{"compound": "GaAlScN3", "space_group": "C2/c", "method": "GGA-PBE", "minimum optical phonon frequency ω_min at the Γ point (imaginary modes negative) [cm⁻¹]": 130.1, "average high-frequency dielectric constant": 7.934}
{"compound": "hcp Zn", "method": "PET-OMat-S (machine-learned potential)", "minimum optical phonon frequency ω_min at the Γ point (imaginary modes negative) [cm⁻¹]": 65.22}